DFT results

Sr2MgAu3Zn4 in P-4m2
functional: r2SCAN meta-GGA
states at the Fermi level per eV per atom of its element (Sr 4d): 0.88
states at the Fermi level per eV per atom of its element (Au 5d): 0.065
states at the Fermi level per eV per atom of its element (Zn 3d): 0.006

Ta3C in R-3m
functional: r2SCAN meta-GGA
states at the Fermi level per eV per atom of its element (Ta 5d): 0.47
states at the Fermi level per eV per atom of its element (C 2p): 0.072

CaY5In4 in P4/mmm
functional: r2SCAN meta-GGA
states at the Fermi level per eV per atom of its element (Ca 3d): 0.58
states at the Fermi level per eV per atom of its element (Y 4d): 0.65
states at the Fermi level per eV per atom of its element (In 5s): 0.029
states at the Fermi level per eV per atom of its element (In 5p): 0.18

Sc3Mg4Al in Immm
functional: r2SCAN meta-GGA
states at the Fermi level per eV per atom of its element (Sc 3d): 1.21
states at the Fermi level per eV per atom of its element (Al 3p): 0.16

LaPt4Ga in Cmmm
functional: r2SCAN meta-GGA
states at the Fermi level per eV per atom of its element (La 5d): 0.24
states at the Fermi level per eV per atom of its element (La 4f): 0.032
states at the Fermi level per eV per atom of its element (Pt 5d): 0.20
states at the Fermi level per eV per atom of its element (Ga 4s): 0.038
states at the Fermi level per eV per atom of its element (Ga 4p): 0.21

Fe4Ni15Cu in P4/mmm
functional: r2SCAN meta-GGA
states at the Fermi level per eV per atom of its element (Fe 3d): 0.28
states at the Fermi level per eV per atom of its element (Ni 3d): 0.59
states at the Fermi level per eV per atom of its element (Cu 3d): 0.32

Ba2BiAs in Cmcm
functional: r2SCAN+rVV10
states at the Fermi level per eV per atom of its element (Ba 5d): 0.079
states at the Fermi level per eV per atom of its element (Bi 6s): 0.006
states at the Fermi level per eV per atom of its element (Bi 6p): 0.24
states at the Fermi level per eV per atom of its element (As 4s): 0.011
states at the Fermi level per eV per atom of its element (As 4p): 0.073

Ti3Sn in Pmmn
functional: r2SCAN meta-GGA
states at the Fermi level per eV per atom of its element (Ti 3d): 0.66
states at the Fermi level per eV per atom of its element (Sn 5s): 0.005
states at the Fermi level per eV per atom of its element (Sn 5p): 0.10

Ni3Ir2B2 in C2/m
functional: r2SCAN meta-GGA
states at the Fermi level per eV per atom of its element (Ni 3d): 0.85
states at the Fermi level per eV per atom of its element (Ir 5d): 1.19
states at the Fermi level per eV per atom of its element (B 2p): 0.12

ZrPtZn in Cmcm
functional: r2SCAN meta-GGA
states at the Fermi level per eV per atom of its element (Zr 4d): 0.91
states at the Fermi level per eV per atom of its element (Pt 5d): 0.18
states at the Fermi level per eV per atom of its element (Zn 3d): 0.010

TaRuGe in Ima2
functional: r2SCAN meta-GGA
states at the Fermi level per eV per atom of its element (Ta 5d): 0.69
states at the Fermi level per eV per atom of its element (Ru 4d): 0.63
states at the Fermi level per eV per atom of its element (Ge 4s): 0.015
states at the Fermi level per eV per atom of its element (Ge 4p): 0.12

Li3Hg in Fm-3m
functional: r2SCAN meta-GGA
states at the Fermi level per eV per atom of its element (Hg 5d): 0.011

La2PtSi2 in C2/m
functional: r2SCAN meta-GGA
states at the Fermi level per eV per atom of its element (La 5d): 0.85
states at the Fermi level per eV per atom of its element (La 4f): 0.086
states at the Fermi level per eV per atom of its element (Pt 5d): 0.24
states at the Fermi level per eV per atom of its element (Si 3p): 0.28

Ti2TaZn in P4/mmm
functional: r2SCAN meta-GGA
states at the Fermi level per eV per atom of its element (Ti 3d): 0.82
states at the Fermi level per eV per atom of its element (Ta 5d): 0.59
states at the Fermi level per eV per atom of its element (Zn 3d): 0.017

Sc12Ir3Br16 in P-1
functional: r2SCAN+rVV10
states at the Fermi level per eV per atom of its element (Sc 3d): 0.53
states at the Fermi level per eV per atom of its element (Ir 5d): 0.013
states at the Fermi level per eV per atom of its element (Br 4p): 0.043

FeNi7Pd2 in P2/m
functional: r2SCAN meta-GGA
states at the Fermi level per eV per atom of its element (Fe 3d): 0.33
states at the Fermi level per eV per atom of its element (Ni 3d): 1.02
states at the Fermi level per eV per atom of its element (Pd 4d): 0.54

AuIn2Te4 in P3m1
functional: r2SCAN+rVV10
states at the Fermi level per eV per atom of its element (Au 5d): 0.34
states at the Fermi level per eV per atom of its element (In 5s): 0.016
states at the Fermi level per eV per atom of its element (In 5p): 0.026
states at the Fermi level per eV per atom of its element (Te 5s): 0.008
states at the Fermi level per eV per atom of its element (Te 5p): 0.34

AgIn5Ga in C2/c
functional: r2SCAN meta-GGA
states at the Fermi level per eV per atom of its element (Ag 4d): 0.053
states at the Fermi level per eV per atom of its element (In 5s): 0.12
states at the Fermi level per eV per atom of its element (In 5p): 0.34
states at the Fermi level per eV per atom of its element (Ga 4s): 0.11
states at the Fermi level per eV per atom of its element (Ga 4p): 0.32

Y3AlN2 in P63/mmc
functional: r2SCAN meta-GGA
states at the Fermi level per eV per atom of its element (Y 4d): 0.49
states at the Fermi level per eV per atom of its element (Al 3p): 0.41
states at the Fermi level per eV per atom of its element (N 2p): 0.030

Cr3RhIr4 in I4/mmm
functional: r2SCAN meta-GGA
states at the Fermi level per eV per atom of its element (Cr 3d): 0.72
states at the Fermi level per eV per atom of its element (Rh 4d): 0.56
states at the Fermi level per eV per atom of its element (Ir 5d): 0.61

CaAg2In in Fm-3m
functional: r2SCAN meta-GGA
states at the Fermi level per eV per atom of its element (Ca 3d): 0.48
states at the Fermi level per eV per atom of its element (Ag 4d): 0.053
states at the Fermi level per eV per atom of its element (In 5s): 0.038
states at the Fermi level per eV per atom of its element (In 5p): 0.74

IrCuSn4 in I41/amd
functional: r2SCAN meta-GGA
states at the Fermi level per eV per atom of its element (Ir 5d): 0.34
states at the Fermi level per eV per atom of its element (Cu 3d): 0.092
states at the Fermi level per eV per atom of its element (Sn 5s): 0.080
states at the Fermi level per eV per atom of its element (Sn 5p): 0.21

Ca3Ag7Ge4 in Imm2
functional: r2SCAN meta-GGA
states at the Fermi level per eV per atom of its element (Ca 3d): 0.28
states at the Fermi level per eV per atom of its element (Ag 4d): 0.048
states at the Fermi level per eV per atom of its element (Ge 4s): 0.035
states at the Fermi level per eV per atom of its element (Ge 4p): 0.38

PdBe4Al in F-43m
functional: r2SCAN meta-GGA
states at the Fermi level per eV per atom of its element (Pd 4d): 0.22
states at the Fermi level per eV per atom of its element (Al 3p): 0.14

Ca6PtAg in Amm2
functional: r2SCAN meta-GGA
states at the Fermi level per eV per atom of its element (Ca 3d): 0.52
states at the Fermi level per eV per atom of its element (Pt 5d): 0.083
states at the Fermi level per eV per atom of its element (Ag 4d): 0.024

Ag2SbSeS2 in Cmc21
functional: r2SCAN+rVV10
states at the Fermi level per eV per atom of its element (Ag 4d): 0.13
states at the Fermi level per eV per atom of its element (Sb 5s): 0.31
states at the Fermi level per eV per atom of its element (Sb 5p): 0.23
states at the Fermi level per eV per atom of its element (Se 4p): 0.72
states at the Fermi level per eV per atom of its element (S 3p): 0.38

Sc2FePt9 in P4/mmm
functional: r2SCAN meta-GGA
states at the Fermi level per eV per atom of its element (Sc 3d): 0.16
states at the Fermi level per eV per atom of its element (Fe 3d): 0.24
states at the Fermi level per eV per atom of its element (Pt 5d): 0.67

La12Fe6Sn in Im-3
functional: r2SCAN meta-GGA
states at the Fermi level per eV per atom of its element (La 5d): 0.86
states at the Fermi level per eV per atom of its element (La 4f): 0.093
states at the Fermi level per eV per atom of its element (Fe 3d): 0.63
states at the Fermi level per eV per atom of its element (Sn 5s): 0.042
states at the Fermi level per eV per atom of its element (Sn 5p): 0.24

Hf4CuAu in P4/mmm
functional: r2SCAN meta-GGA
states at the Fermi level per eV per atom of its element (Hf 5d): 0.40
states at the Fermi level per eV per atom of its element (Cu 3d): 0.058
states at the Fermi level per eV per atom of its element (Au 5d): 0.051

Sc5Zr in Amm2
functional: r2SCAN meta-GGA
states at the Fermi level per eV per atom of its element (Sc 3d): 0.91
states at the Fermi level per eV per atom of its element (Zr 4d): 1.15

Pd5Bi2Sb2 in C2/m
functional: r2SCAN meta-GGA
states at the Fermi level per eV per atom of its element (Pd 4d): 0.25
states at the Fermi level per eV per atom of its element (Bi 6s): 0.039
states at the Fermi level per eV per atom of its element (Bi 6p): 0.51
states at the Fermi level per eV per atom of its element (Sb 5s): 0.10
states at the Fermi level per eV per atom of its element (Sb 5p): 0.46

CaRhSn5 in P4/mmm
functional: r2SCAN meta-GGA
states at the Fermi level per eV per atom of its element (Ca 3d): 0.13
states at the Fermi level per eV per atom of its element (Rh 4d): 0.37
states at the Fermi level per eV per atom of its element (Sn 5s): 0.072
states at the Fermi level per eV per atom of its element (Sn 5p): 0.25